Simulation summary

| compound | space group | case | method | remark | Fermi contact hyperfine parameter a of ¹¹⁵In [MHz] | ¹¹⁵In dipolar hyperfine coupling T (A∥ = A_iso + 2T) [MHz] |
|---|---|---|---|---|---|---|
| bixbyite In2O3 | Ia-3, No. 206 | zinc–tin defect pair (Zn_In–Sn_In), charge +1, spin 1/2, on the In site with 6 O at a mean 2.19 Å and the In site with 6 O at a mean 2.19 Å, about C1 symmetry, nucleus: In with 6 O at 2.12 to 2.26 Å, 2.26 Å from the atom with the most spin | PBEsol on HSE06 geometries | a lower, rearranged state exists; the isotropic part lacks core polarization | -58.0 | -1.88 |